With HSE06+D3(BJ), we obtain for orthorhombic TaNi2Te2 (space group Pnma) a calculated band gap of 0.00 eV.

Calculations on rhombohedral Pb5S3Te2(010) (space group R-3m) (6.5-Å-thick slab) with MACE-MPA-0 (machine-learned potential) yield a surface energy of 0.38 J/m2.

Calculations on an Au dopant on a Cu site in cubic NbPtCu4 (space group F-43m) (site fraction 1/16) with BLYP yield a density of states within about 0.4 eV of the Fermi level of 0.522 states/eV per atom.

With r²SCAN, we obtain for a neutral O vacancy (site 2 of 3) in orthorhombic GeO2 (germanium(IV) oxide) (space group Ima2) (36-atom supercell, Ge-rich conditions) a defect formation energy of 0.90 eV.

Calculations on the (010) surface of Ba5RhAu2 (space group Pbam) (13.4 Å film) with r2SCAN+SOC (remark: doubtful: the cells may differ in a second way, such as a distortion that only some of them made, so their differences needn't come from the stated change) yield a work function of 2.34 eV.

Calculations on the (001) surface of Ba2PbF6 (space group Immm) (12.8 Å film) with HSE yield a mean distance to the nearest neighbour of 2.571 Å, a distance between the film's outermost nuclei of 10.58 Å and a shortest distance between two atoms of 2.513 Å.

With TASK, we obtain for half-Heusler TaCoSn(110) (space group F-43m) (10.4-Å-thick slab) an ionization energy of 4.15 eV.

With GW (G₀W₀@PBEsol), we obtain for trigonal Al4P3As (space group P3m1) a calculated smallest direct gap of 2.724 eV.

With HSEsol, we obtain for tetragonal Ti2Rh(001) (space group I4/mmm) (4.8-Å-thick slab) a density of states within about 0.2 eV of the Fermi level of 0.997 states/eV per atom.

With HSE, we obtain for neutral antisite Ru on the vanadium sublattice in tetragonal Sc4VRu5 (space group P4/mmm) (simulation box of 40 atoms) a density of states within about 0.4 eV of the Fermi level of 0.441 states/eV per atom.

With LDA, we obtain for monoclinic Pd4CuSn (space group C2/m) a density of states within about 0.2 eV of the Fermi level of 0.422 states/eV per atom.

Calculations on the (010) surface of CaTi2WO8 (space group C2/m) (9.6 Å film) with HSE yield a calculated smallest direct gap of 3.459 eV.

Calculations on Ag2TaNbO6 (space group P4/mmm) with HSE yield a calculated band gap of 3.07 eV.

With rVV10, we obtain for hexagonal ThNiAl (space group P-62m) (remark: doubtful: it includes the strain energy of another functional's geometry) an energy of formation of -0.60 eV/atom.

Calculations on a Ga dopant on a Zn site in tetragonal ZnBr2 (zinc(II) bromide) (space group I-42d) (site fraction 1/10) with PBEsol+D3(BJ) yield a net spin moment of the cell of 1 μB and a largest spin moment on one atom of 0.321 μB.

With optB88-vdW, we obtain for a Fe dopant on a Cu site in orthorhombic LaScCu4 (space group Cmmm) (site fraction 1/16) a density of states within about 0.4 eV of the Fermi level of 0.787 states/eV per atom, a spin polarisation near the Fermi level of -13.57 %, a net spin moment of the cell of 1.531 μB and a largest spin moment on one atom of 2.148 μB.

With HSE, we obtain for rhombohedral Ag2Cu5(11-20) (space group R-3m) (5.3-Å-thick slab) a calculated band gap of 0.00 eV.

With mBEEF, we obtain for tetragonal TaV2Fe3(101) (space group P4/mmm) (10.7-Å-thick slab) (remark: doubtful: it includes the strain energy of another functional's geometry) a surface energy of 3.06 J/m2.

With LDA, we obtain for the (100) surface of Ag2Zn3Ga2 (space group C2/m) (17.3 Å film) a density of states within about 0.2 eV of the Fermi level of 0.318 states/eV per atom.

With GGA-PBEsol, we obtain for AuCu3-type uranium trialuminide (remark: not the ground state; doubtful) a mean Fermi velocity of 1.925 10⁵ m/s.

With r2SCAN+SOC, we obtain for a C dopant on a N site (site 2 of 8) in trigonal Hf3Zr4TiN8 (space group P3m1) (with 12.5% carbon) a density of states within about 0.4 eV of the Fermi level of 0.248 states/eV per atom.

With r²SCAN, we obtain for an Al dopant on a Pt site in tetragonal YPtCuGa2 (space group P4/nmm) (site fraction 1/6) a substitution energy of 1.58 eV.

Calculations on Cd substituting for Cu in PtCu3 (space group Pm-3m) (1 in 24) with LDA (remark: doubtful: it includes the strain energy of another functional's geometry) yield a substitution energy of 0.01 eV.

With r²SCAN, we obtain for tetragonal AgZnPS4(100) (space group I-4) (5.7-Å-thick slab) an ionization energy of 6.31 eV.